Calculated properties

| Compound | Space group | Case | Method | Remark | Result |
|---|---|---|---|---|---|
| Zn3S2Se | No. 156 | +3% biaxial strain in the (0001) plane | PET-OMAD-S (machine-learned potential) | - | total energy per atom referenced to zero strain 15.69 meV/atom; mean biaxial stress (tension positive) 3.969 GPa |
| SnPb2Se3 | No. 164 | - | GGA-PBE | - | ρ 7.270 g/cm3; mean nearest-neighbour (NN) spacing 3.072 Å; a-axis lattice constant 4.360 Å; unit-cell edge length c 10.69 Å; ⟨d⟩ from the Se site to its 6 NNs 3.084 Å |
| spinel In2MnO4 | - | - | GGA-PBEsol | - | V/N 13 Å³/atom |
| BiLiSe2 | No. 99 | - | HSE | doubtful: the step to a band edge, which was taken from another method's bands, may not hold here | calculated VBM–CBM gap 0.7 eV |
| ZrMoN2 | P-6m2 | - | optB88-vdW | - | V/N 11 Å³/atom |
| CsFeSnO4 | Imm2 | - | r²SCAN | - | magnetic moment per atom 0.0 μB per atom |
| PVO4 | No. 65 | -2.4% biaxial strain in the (001) plane | GGA-PBEsol | - | calculated VBM–CBM gap 0.0 eV |
| V2SSe3 | No. 156 | - | LDA (VWN) | - | average DOS within approximately ±0.2 eV of the Fermi level 0.792 states/eV per atom; spin polarisation of the electronic states near the Fermi level -14.75 %; highest spin magnetic moment among all atomic sites 0.475 μ_B |
| ZrTaS2Te2 | - | sheet | GGA-PBE | - | average DOS within approximately ±0.2 eV of the Fermi level 0.566 states/eV per atom |
| HfSSe | No. 156 | - | PBE+D3(BJ) | - | V/N 23 Å³/atom |
| CuPt-ordered InGaAs2 | R3m | -1.5% biaxial strain in the (0001) plane | PET-OMAD-S (machine-learned potential) | - | lowest ω_opt(Γ) (< 0 if imaginary) 41.65 cm-1 |
| t-Se | - | -2.25% uniaxial strain along [11-20] | revPBE+D3 | - | lowest ω_opt(Γ) (< 0 if imaginary) 111.8 cm-1 |
| Ga3InSe3S | No. 156 | +2.25% biaxial strain in the (0001) plane | PBE+D3(BJ) | - | a-axis lattice constant 3.878 Å; unit-cell edge length c 15.70 Å; ρ 4.815 g/cm3; mean nearest-neighbour (NN) spacing 2.513 Å; minimum first-shell distance around Ga 2.435 Å; maximum distance from Ga to its first-shell neighbors 2.615 Å |
| TaNbC2 | P4/mmm | on the lattice of TaNbN2 | GGA-PBEsol | - | calculated VBM–CBM gap 0.0 eV |
| gamma AlTi | - | - | GGA-PBE | - | V/N 16 Å³/atom |
| In2GaAlN4 | P3m1 | - | MS2 | - | reciprocal of the direction-averaged inverse hole effective mass 0.281 mₑ |
| V3WO8 | No. 12 | - | r²SCAN | - | V/N 10 Å³/atom |
| SnGeSi4N8 | No. 6 | -0.5% biaxial strain in the (001) plane | HSE06@PBE | - | calculated direct band gap 4.200 eV |
| Ba2HfZrO6 | P4/mmm | on the lattice of Sr2HfZrO6 | r²SCAN | - | calculated direct band gap 4.124 eV |
| SnSiC2 | No. 156 | +1.2% biaxial strain in the (0001) plane | GGA-PBEsol | - | reciprocal of the direction-averaged inverse hole effective mass 0.426 mₑ |
| Li3Al2 | R-3m | +3.6% biaxial strain in the (11-20) plane | GGA-PBEsol | - | average DOS within approximately ±0.2 eV of the Fermi level 0.200 states/eV per atom |
| TaNb2TiC4 | No. 10 | +2.4% uniaxial strain along [010] | r²SCAN | without LO-TO splitting | highest-frequency Γ mode without LO–TO splitting 714 cm-1 |
| Ir2RuWO8 | No. 65 | - | r²SCAN | doubtful: it includes the strain energy of another functional's geometry | formation energy per atom -1.3 eV atom⁻¹ |
| Si8C7Ge | No. 156 | at 4 GPa | LDA (VWN) | - | calculated VBM–CBM gap 0.0 eV |